First-principles data

crystal, space group, functional, result
C12H8Cl2N2O2Os, "Pc, #7", r²SCAN+rVV10, number of electrons in occupied 2p states per C atom 2.5; centroid of the occupied C 2p PDOS (E_VBM = 0) -5.44 eV; number of electrons in occupied 2p states per O atom 4.4; centroid of the occupied O 2p PDOS (E_VBM = 0) -6.30 eV; number of electrons in occupied 3p states per Cl atom 5.5; centroid of the occupied Cl 3p PDOS (E_VBM = 0) -2.00 eV
Cd1 Fe1 O8 Pa2, "I-4, #82", DFT-r2SCAN, cadmium electric field gradient (V_zz) 9.75 ×10²¹ V/m²; cadmium electric field gradient (EFG) asymmetry parameter 0.00; iron electric field gradient (V_zz) 1.03 ×10²¹ V/m²; iron electric field gradient (EFG) asymmetry parameter 0.01
Al1 Bi1 In2 Se6, "C2/c, #15", r²SCAN+rVV10, bismuth electric field gradient (V_zz) -9.71 ×10²¹ V/m²; bismuth electric field gradient (EFG) asymmetry parameter 0.74; magnitude of the Bi quadrupole coupling constant 99.1 MHz; highest pure quadrupole resonance frequency of bismuth 15.8 MHz; indium electric field gradient (V_zz) -12.9 ×10²¹ V/m²; indium electric field gradient (EFG) asymmetry parameter 0.56
C18H20Cl6N2O2Pt, P-1, r²SCAN+rVV10, number of electrons in occupied 2p states per N atom 3.5; centroid of the occupied N 2p PDOS (E_VBM = 0) -6.40 eV; number of electrons in occupied 1s states per H atom 0.6; centroid of the occupied H 1s PDOS (E_VBM = 0) -5.81 eV; number of electrons in occupied 5d states per Pt atom 8.0; centroid of the occupied Pt 5d PDOS (E_VBM = 0) -3.12 eV